First-principles data

1. amorphous SiO2, one HF molecule, at one cell's bottleneck, in a ring of 9 Si and 9 O atoms, centred 2.19 Å from the nearest atom of the undisturbed glass, closest contact H to O 1.76 Å: r2SCAN+rVV10 (remark: not checked against measurements; a learned potential made the glass) permeation barrier (highest point on the lowest-barrier path through the glass, relative to the free gas) 0.06 eV, E_a for diffusion (highest transition state on the easiest route through the glass vs. the most stable site) 0.59 eV, permeation-barrier zero-point correction ΔE_ZPE 0.08 eV